RhSi (Pnma, no. 62), $\mathrm{Mn_{i}}$ diffusion, c > a > b
functional: RPBE on r²SCAN geometries
remark: not checked against measurements
migration barrier (along [010]): 0.85 eV
migration barrier (within the (100) plane): 0.97 eV
migration barrier (in all three dimensions): 1.50 eV
solution energy at the highest saddle (against bulk Mn): 3.33 eV

SiBr$_{3}$* dissociation to SiBr$_{2}$* and Br* on Mo/Si-terminated t-MoSi$_{2}$(110)
functional: harmonic transition-state theory on optB88-vdW//rev-vdW-DF2
remark: the same calculation in rev-vdW-DF2 missed its lab check on barriers
log10 of the forward rate constant in s⁻¹ (200 °C): 11.4
log10 of the forward rate constant in s⁻¹ (300 °C): 11.5
log10 of the forward rate constant in s⁻¹ (400 °C): 11.7
log10 of the backward rate constant in s⁻¹ (300 °C, per site at unit coverages): 7.4

monoclinic ZrO2 (P21/c), C on O's site next to Cl on O's site, charge 0, spin 1/2, on the O site with 4 Zr at a mean 2.21 Å and the O site with 3 Zr at a mean 2.09 Å, about C1 symmetry, nucleus: Zr with 5 O at 2.06 to 2.26 Å, 1 C at 2.31 Å and 1 Cl at 2.43 Å, 2.31 Å from the atom with the most spin
functional: PBEsol on HSE06 geometries
remark: this charge is never the stable one; the isotropic part is numerically unsure by about 3 MHz; the isotropic part lacks core polarization
isotropic ⁹¹Zr hyperfine coupling a: -6.93 MHz

Al(CH3CH(CH2)CH3)2(N(CH3)2) adsorbed on Al-terminated D023-ZrAl3(110)
functional: r²SCAN+rVV10//rev-vdW-DF2
remark: the same calculation in rev-vdW-DF2 missed its lab check on binding energies; some starts fell apart, so it may be short-lived
harmonic free energy of adsorption at 10 Pa (200 °C): -0.60 eV
harmonic free energy of adsorption at 10 Pa (300 °C): -0.29 eV
harmonic free energy of adsorption at 10 Pa (400 °C): 0.02 eV

amorphous In2O3, O atom (bonded to 4 In at 2.10 to 2.39 Å), defect-free, quenched sample 5
functional: r²SCAN with semicore states
remark: such values missed their lab check; a learned potential made the glass
quadrupole coupling C_Q of ¹⁷O: 2.15 MHz

aqueous cleavage of the Hf-N bond of Hf(NH2)3-NHHf(NH2)3 (a cluster model of a nitrogen-rich nitride of Hf) by F⁻, microsolvated by 3 extra waters, 1 mol/L etchant, metal binds the entering ligand first
functional: ωB97M-V/C-PCM//B3LYP-D4
remark: this method missed its lab check; another path, with a much lower barrier, may be taken instead; the metal has fewer neighbors than in many solids, so may react far more easily than its film; the metal may hold too few waters; ωB97M-V's barriers on metals are below measured ones; forms with a further bridge, which can be much lower, were left out
Gibbs energy barrier at 25 °C (largest rise from the reactants or any minimum reached first): 68.0 kJ/mol
log10 of the Eyring rate per bond in s⁻¹ (25 °C, 1 mol/L of etchant): 0.9

amorphous In-Ga-Zn oxide (In:Ga:Zn = 1:1:4), O atom (of a hydroxyl; neighbours Ga at 1.92 Å (which has 4 O), Zn at 2.11 Å (5 O), Zn at 2.19 Å (4 O); H at 0.987 Å; 0.99 Å from the defect) at interstitial H (charge -1; as a hydroxyl; nearest metals Ga at 2.5 Å, Zn at 2.6 Å, Zn at 2.6 Å, Zn at 2.9 Å and Ga at 2.9 Å)
functional: r²SCAN ΔSCF
remark: a learned potential made the glass; it may ionize in a larger cell; metals trap two of the electrons, and in HSE06 such forms are almost never as stable as charge +1; without the cell's charged background, about 0.2 eV higher per unit of positive charge
core-level O 1s binding-energy shift (relative to its element's mean in the defect-free film): 1.69 eV

the reaction CH3CH2CH2CH2* → CH3CH2CH2CH* + H* on Ir(100)
functional: harmonic transition-state theory on rev-vdW-DF2
remark: this method missed its lab check on barriers
log10 of the forward rate constant in s⁻¹ (200 °C): 11.9
log10 of the forward rate constant in s⁻¹ (300 °C): 12.2
log10 of the forward rate constant in s⁻¹ (400 °C): 12.3
log10 of the backward rate constant in s⁻¹ (300 °C, per site at unit coverages): 7.7